Computed values

At the HSE06 ΔSCF level, a Hf atom (bonded to 7 O at 2.05 to 2.27 Å; 2.7 Å from the defect's centre; 4.0 Å into the orthorhombic Hf0.5Zr0.5O2 from the interface) at interstitial H (charge +1; 4.0 Å into the orthorhombic Hf0.5Zr0.5O2 from the interface) in a stack of o-Hf0.5Zr0.5O2(100) on a-SiO2 (remark: atoms' shifts narrowly missed their lab check; one small model of the interface; the alloy is an ordered stand-in; the frozen core made Hf's shifts 21% too large in test molecules) shows a Hf 4f core-level shift relative to the same atom in the defect-free structure of 0.21 eV.